DFT results

| Compound | Theory | Result |
|---|---|---|
| Mo Σ3(112) with O_i at GB site 1 | PET-MAD (a learned potential) | energy of segregation per defect -2.18 eV; grain-boundary free volume 0.492 Å |
| C diffusion along Si³⁺-Ge-O (Ge replacing the other Si³⁺) in amorphous SiO2 containing an oxygen vacancy (entry 6, Si-Si distance 2.32 Å, Si-O-Si angle 155°) under -1.0% strain | PET-MAD (a learned potential) | energy change ΔE of the diffusion jump 0.743 eV; migration energy 1.46 eV |
| O-doped Ru (10-15) GB (interstitial site 1) | DFT-r2SCAN | energy of segregation per defect -2.30 eV; γGB 0.786 J m⁻²; grain-boundary free volume 0.441 Å; resistance-area product 0.846 fΩ m² |
| Se for Ge in the film (site 33, with 5 Ti, 2 Ge and 1 Si as neighbours) at a contact of amorphous Ti0.50(Si,Ge)0.50 on Si0.5Ge0.5, wide sample 9 | PET-MAD (a learned potential, unrelaxed) | impurity segregation energy from the bulk -1.81 eV |
| H3Si–SiH3 bond insertion by SiH(NH2) | OrbMol (a learned potential, on PBE0 structures) | insertion barrier ΔE‡ 43.63 kJ/mol; E(products) − E(reactants) -134.02 kJ/mol; triplet energy of the inserting species relative to its singlet 185.13 kJ/mol |
| Σ5(310) GB in Mo with F substituted at the compressed site | PET-MAD (a learned potential) | energy of segregation per defect -2.99 eV; grain-boundary free volume 0.802 Å |
| oxygen diffusing via Si⁰–Si³⁺–O at the +1.0%-strained SiO2/Si(110) interface (model H, entry 52: Si–Si bond length 2.31 Å, Si–O–Si bond angle 146°) | DFT-HSE06 | defect formation energy relative to the atom in c-Si -1.25 eV; energy change ΔE of the diffusion jump 5.19 eV |
| Cu Σ9(221) GB with interstitial O (site 1) and substitutional S (small-volume site) | PET-MAD (a learned potential) | energy of segregation per defect -0.536 eV; γGB -0.0209 J m⁻²; grain-boundary free volume 1.28 Å |
| Σ5(310) grain boundary in tungsten with chlorine segregated to interstitial site 1 | r²SCAN (our DFT code, relaxing) | energy of segregation per defect -3.76 eV; γGB -1.38 J m⁻²; grain-boundary free volume 1.15 Å |
| Al migration along O-Si⁴⁺-O at the Si(001)/SiO2 interface (model B, around site 1, Si-O-Si angles 123° and 150°) | PET-MAD (a learned potential) | defect formation energy relative to the atom in c-Si 1.03 eV; energy change ΔE of the diffusion jump -0.674 eV |
| O–Si⁴⁺–O hop of N around site 79 (∠Si–O–Si = 137° and 138°) in model A of a-SiO2 | HSE06 (CP2K, on relaxed structures) | energy change ΔE of the diffusion jump -0.130 eV; migration energy 1.77 eV |
| Σ5(210) grain boundary in Cu, second form, with C in hole 1, in a 2-fold cell | PET-MAD (a learned potential) | energy of segregation per defect -0.797 eV; γGB 0.832 J m⁻²; grain-boundary free volume 0.313 Å |
| Ga substituting for Si in plane 3 (site 1, 4 Si neighbors) at the a-Ni0.50Si0.50/Si interface, sample 3 | HSE06 (VASP, unrelaxed) | impurity segregation energy from the bulk -0.098 eV; n-SBH change 0.491 eV |
| O/K(110) at +1% strain | PET-MAD (a learned potential) | O chemisorption energy at 1/4 ML -3.87 eV; differential adsorption energy of oxygen on going from 1/4 to 1/2 monolayer -3.47 eV; differential adsorption energy of oxygen on going from 1/2 to 1 monolayer -3.25 eV; perpendicular O vibrational frequency at 1/4 ML 265 cm^-1 |
| Σ5(210) Rh GB interstitially co-doped with P at position 1 and Si at position 2 | r²SCAN (our DFT code, on a learned potential's structure, coarse mesh) | energy of segregation per defect -1.23 eV; γGB -0.966 J m⁻² |
| tin replacing silicon at site 3 (surrounded by 1 Ti and 4 Si) in atomic plane 2 of sample 1 of an amorphous Ti0.62Si0.38 contact on silicon | r²SCAN (VASP, relaxed) | impurity segregation energy from the bulk -0.206 eV; n-SBH change -0.0292 eV; dopant-induced volume change ΔV 7.68 Å^3 |
| (10-14) grain boundary in Ru, second form, with C in hole 1 and C in hole 3 and S for its tight atom | PET-MAD (a learned potential) | energy of segregation per defect -1.01 eV; γGB -0.155 J m⁻²; grain-boundary free volume 0.791 Å |
| arsenic incorporated in the film on the silicon site surrounded by 6 titanium and 1 silicon atoms (site 13) in sample 8 of silicon contacted with amorphous Ti0.50Si0.50 | r²SCAN (VASP, relaxed) | impurity segregation energy from the bulk -1.02 eV; n-SBH change 0.0105 eV; dopant-induced volume change ΔV 1.76 Å^3 |
| Σ5(210) grain boundary in Cu with a vacancy at the tight site | LDA (CP2K, on a learned potential's structure) | resistance-area product 0.1349 fΩ m² |
| Sb for Si in plane 5 (site 1, with 3 Ge and 1 Si as neighbours) at a contact of amorphous Ti0.50(Si,Ge)0.50 on Si0.5Ge0.5, wide sample 3 | r²SCAN (VASP, relaxed) | impurity segregation energy from the bulk -0.676 eV; n-SBH change -0.394 eV; dopant-induced volume change ΔV 8.63 Å^3 |
| Ir Σ13(320) CSL boundary | LDA (CP2K, on a learned potential's structure) | resistance-area product 0.3851 fΩ m² |
| silicon diffusion from Si²⁺ via O to substitutional C on the Si³⁺ site in model D of the Si(110)/SiO2 interface at a strain of +4.0% (across-type hop 12, ∠Si–O–Si = 134°) | PET-MAD (a learned potential) | defect formation energy relative to the atom in c-Si 1.56 eV; energy change ΔE of the diffusion jump -1.26 eV |
| O2 on the Nb(110) surface strained by -2% with 1/2 monolayer of preadsorbed oxygen | HSE06 (our DFT code, layers: 4) | activation barrier for dissociation of O2 0.07 eV; dissociative adsorption energy of O2 -8.27 eV; surface work function φ prior to O2 adsorption 5.08 eV |
| chemisorbed O on 1 ML Pt/Ir(111) after dosing 1000 L of O2 at 350 K | kinetic Monte Carlo on the mean of r²SCAN and BEEF-vdW | oxygen coverage 0.00 ML |